First-principles data

Formula	Symmetry	System	Theory	Remark	Result	measured
Pd2NiAu	P4/mmm	(110) surface, 7.9 Å film	HSE06	-	calculated bandgap 0.00 eV	-
VPt$_2$Se$_4$Te$_2$	#12	-	r²SCAN+D3(BJ)	-	electronic density of states near the Fermi level (within about 0.4 eV) 0.379 states/eV per atom; spin polarization around the Fermi energy 35.62 %; maximum spin magnetic moment on a single atom 1.774 μB	-
ordered HfTe$_{1.5}$Se$_{2.5}$	#6	-	PBEsol	-	electronic density of states near the Fermi level (within about 0.4 eV) 0.222 states/eV per atom; shear modulus (VRH average) 29.21 GPa; Young's modulus (Voigt–Reuss–Hill average) 67.09 GPa; maximum zone-centre phonon frequency ω$_{max}$ of the modelled cell 207.0 cm-1; ΔH$_{mix}$ relative to HfTe$_4$ (P4/mcc) and HfSe$_4$ (P4/mcc) 0.622 meV/atom; polycrystalline Poisson's ratio ν (Hill average) 0.148	-
VRuCoSi$_3$	#160	Pd dopant on a Ru site, 1 of 4 replaced	HSE06	-	electronic density of states near the Fermi level (within about 0.4 eV) 0.393 states/eV per atom	-
HgZn$_2$S$_2$Te	#156	neutral S-on-Te antisite defect, 24 atoms/cell	r2SCAN	-	calculated widest DOS gap near the Fermi level E$_F$ 0.459 eV; calculated HOMO-LUMO gap 0.459 eV	-
Co8Ni2Pt	C2/m	-	PET-OMat-S (machine-learned potential)	-	speed of sound (shear waves, polycrystal) 2.927 km s⁻¹; Debye temperature from elastic constants 431.5 K	-
chalcopyrite copper indium sulfide	#122	-	r2SCAN	-	cell length a 5.523 Å; lattice parameter c 11.12 Å	a = 5.528, c = 11.08 Å (chalcopyrite, 298 K)
orthorhombic gadolinium aluminate	-	-	EV93	-	maximum spin magnetic moment on a single atom 6.757 μB	ordered moment 6.1 μB (for Gd, below 0.83 of the Néel temperature, neutron diffraction)
Rb$_2$NaMnF$_6$	#139	-	r2SCAN	-	total magnetic moment per atom 0.40 μB per atom	-
YBiO$_2$I$_2$	#99	neutral I-site vacancy (next to 1 Bi, 8 I, 4 O and 4 Y), 24-atom host supercell, chemical potentials taken from the elemental phases	r2SCAN	doubtful: it includes the strain energy of another functional's geometry	defect formation energy 3.62 eV	-
Sn$_3$ZnO$_4$	#38	isolated sheet, 3-layer-thick film	HSE06+D3	doubtful	valence band maximum below the vacuum level 4.14 eV	-
Mg$_2$YAs$_2$	-	(11$\bar{2}$0)-cut slab, roughly 11 angstroms thick, using the ordered phase's crystallographic axes, outermost magnesium atoms replaced by aluminum	PBEsol	-	calculated bandgap 0.00 eV	-
Nb$_4$InTe$_4$Se$_4$(001) surface	#216	5.5 Å thick	PBEsol	-	surface energy γ 0.38 J m-2	-
MgIn$_2$(001) surface	#15	13.7 Å thick	r2SCAN	-	⟨d$_{NN}$⟩ 3.170 Å; separation of the film's two opposite outermost atomic planes 11.78 Å; shortest nearest-neighbor distance 3.133 Å	-
LuAl$_3$C$_3$	#194	neutral Al-site vacancy (3-fold site), 56-atom host supercell, chemical potentials taken from the elemental phases	PBEsol	-	defect formation energy 5.46 eV	-
Cs$_2$Pb$_2$STe$_2$(010) surface	#12	7.9 Å thick	PBEsol	-	electron affinity (EA) 2.46 eV	-